Calculated properties

With r2SCAN+rVV10, we obtain for tungsten-site molybdenum (site 1 of 2) in hexagonal W2Ru3Ir3 (space group P-6m2, hexagonal) (1-in-6 replacement) an electronic DOS in a window of about ±0.4 eV centered on the Fermi energy of 0.525 states/eV per atom.
With r2SCAN+D3(BJ), we obtain for a freestanding sheet of monoclinic Zr2SSeTe2 (space group Pm, monoclinic) (N = 4 layers) an electronic DOS in a window of about ±0.2 eV centered on the Fermi energy of 0.113 states/eV per atom.
With PET-OMat-S (machine-learned potential), we obtain for Co4Ni3Pt3 (space group Cmmm) a formation enthalpy of -0.09 eV per atom.
With r²SCAN, we obtain for the orthorhombic Rh2Si(100) surface (space group Pnma, orthorhombic) (8.0 Å thin film) an E_surf of 2.33 J/m^2.
Calculations on cubic Mg6GeO8 (space group Fm-3m, cubic) with GGA-PBEsol yield a bulk modulus K of 145 GPa.
Calculations on vanadium-site tungsten (site 2 of 2) in hexagonal V4InC2Sb (space group P-6m2, hexagonal) (1-in-16 replacement) with r2SCAN-L (remark: doubtful: it includes the strain energy of another functional's geometry) yield a ΔE_sub of 0.99 eV.
With optPBE-vdW, we obtain for a film with its surfaces parallel to the (110) planes of Ca3SnSe4 (~12 Å thick ({100} of the parent cubic lattice)) a computed energy gap of 1.39 eV.
With HSE12s, we obtain for the hexagonal GdGa2(11-20) surface (space group P6/mmm, hexagonal) (6.3 Å thin film) a magnetic moment per atom of 2.54 μ_B/atom.
Calculations on the (001) surface of Ti2Sn (space group I4/mmm) (18.0 Å film) with r²SCAN yield an E_surf of 2.75 J/m^2.
Calculations on the (001) surface of AlNbO4 (space group P2/c) (12.2 Å film) with DFT-LDA yield a computed energy gap of 2.79 eV.
With r2SCAN+D3(BJ)-ATM, we obtain for a neutral platinum antisite on the silicon site (site 1 of 2) in rhombohedral Ti2Pt2GeSi (space group R3m, rhombohedral) (vs. pure elements, 48 atoms/cell) (remark: doubtful: it includes the strain energy of another functional's geometry) a formation enthalpy of 2.61 eV.
Calculations on tetragonal Rh2AgGa2 (space group P4/mbm, tetragonal) with GGA-PBEsol (remark: without LO-TO splitting) yield a highest-frequency Γ mode without LO–TO splitting of 278 cm⁻¹.
Calculations on the orthorhombic Nb2RhAu2(001) surface (space group Immm, orthorhombic) (14.3 Å thin film) with r²SCAN yield an E_surf of 1.70 J/m^2.
With GW (G0W0@r2SCAN), we obtain for lithium-site nickel in cubic lithium orthoniobate (space group I-43m, cubic) (1-in-12 replacement) a computed E_gap (HOMO-LUMO) of 1.414 eV.
Calculations on a film with its surfaces parallel to the (100) planes of YZnGa3 (thickness t ≈ 8 Å) with GGA-PBEsol (remark: doubtful) yield an electronic DOS in a window of about ±0.2 eV centered on the Fermi energy of 0.321 states/eV per atom.
Calculations on the orthorhombic CaPtAl4(110) surface (space group Cmcm, orthorhombic) (8.1 Å thin film) with GGA-PBEsol (remark: doubtful: the cells may differ in a second way, such as a distortion that only some of them made, so their differences needn't come from the stated change) yield a workfunction of 3.74 eV.
Calculations on the tetragonal V2WSi2(100) surface (space group P4/mbm, tetragonal) (19.3 Å thin film) with GGA-PBEsol yield an electronic DOS in a window of about ±0.2 eV centered on the Fermi energy of 0.793 states/eV per atom.
Calculations on NiAs-type aluminum phosphide (space group P6_3/mmc, hexagonal) with r²SCAN yield a cell length a of 3.600 Å and a unit-cell parameter c of 5.699 Å.
With BEEF-vdW, we obtain for orthorhombic Mg2NiS2O2 (space group Cmmm, orthorhombic) an electronic DOS in a window of about ±0.4 eV centered on the Fermi energy of 0.313 states/eV per atom, a spin polarization ratio near the Fermi energy of 24.66 % and a largest atomic spin magnetic moment of 0.491 Bohr magnetons.
With r²SCAN, we obtain for tungsten-site titanium in tetragonal Nb3WMo4 (space group P4/mmm, tetragonal) (1-in-4 replacement) a cell length a of 3.204 Å, a unit-cell parameter c of 12.81 Å, an average distance from the impurity site to the 8 nearest atoms of 2.757 Å and a ΔV_atom/V_atom of -0.078 %.
Calculations on monoclinic Hf2Ta2C3 (space group C2/m, monoclinic) with GGA-PBEsol yield an electronic DOS in a window of about ±0.2 eV centered on the Fermi energy of 0.283 states/eV per atom, a modulus of rigidity (Hill average) of 155.0 GPa, an E_Hill of 380.8 GPa, a polycrystalline Poisson's ratio ν (Hill average) of 0.228, a longitudinal wave speed cL in a polycrystal of 5.662 km s⁻¹ and a polycrystalline transverse sound velocity of 3.360 km s⁻¹.
With vdW-DF-cx, we obtain for tetragonal LaRuFeSi2 (space group I-4m2, tetragonal) a computed energy gap of 0.00 eV.
Calculations on monoclinic Sn5Si3Ge8 (space group Pm, monoclinic) with PET-OMat-S (machine-learned potential) yield a bulk modulus K of 51 GPa.
Calculations on a neutral Si-on-Ge antisite in Ti3TaGe2Si6 (space group C222) (24-atom cell, from the pure elements) with r2SCAN+SOC (remark: doubtful: it includes the strain energy of another functional's geometry) yield a formation enthalpy of -0.29 eV.
Calculations on silicon-site aluminum in tetragonal Zn2GeSiAs4 (space group I-42m, tetragonal) (1-in-4 replacement) with HSE (remark: doubtful: it includes the strain energy of another functional's geometry) yield a ΔE_sub of -0.28 eV.
Calculations on cubic tantalum (space group Im-3m, cubic) with HSE12s yield a computed energy gap of 0.00 eV. As measured, Ta (Im-3m) has a band gap of 0 eV (a metal, no gap).
Calculations on Ni substituting for Bi in Ba2BiTaO6 (space group R-3) (1 in 4) with optB88-vdW (remark: doubtful: it includes the strain energy of another functional's geometry) yield a ΔE_sub of 1.68 eV.
Calculations on the tetragonal RuRh2NiAl4(110) surface (space group P4mm, tetragonal) (6.3 Å thin film) with HSE yield a workfunction of 4.77 eV.
With HSE12s, we obtain for tin-site lead (site 2 of 3) in orthorhombic La2Ni3IrSn4 (space group C222, orthorhombic) (1-in-12 replacement) an electronic DOS in a window of about ±0.4 eV centered on the Fermi energy of 0.503 states/eV per atom.
Calculations on hexagonal PdCoGe (space group P-62m, hexagonal) with HSE (remark: not the ground state) yield an electronic DOS in a window of about ±0.4 eV centered on the Fermi energy of 0.298 states/eV per atom, a spin polarization ratio near the Fermi energy of 2.15 % and a largest atomic spin magnetic moment of 1.956 Bohr magnetons.
Calculations on the (001) surface of CdAs2 (space group P41212) (15.5 Å film) with HSE yield a computed energy gap of 1.79 eV. Experimentally, bulk CdAs2 (I4122) has a band gap of 1.0 eV (approximate value, crystalline).
With r²SCAN, we obtain for a neutral barium vacancy (10-fold site) in orthorhombic NaBa2Ni3O6 (space group Fmmm, orthorhombic) (24-atom host supercell) an average nearest-neighbor outward relaxation at the defect site of 0.111 Å and a greatest distance moved by any host atom of 0.228 Å.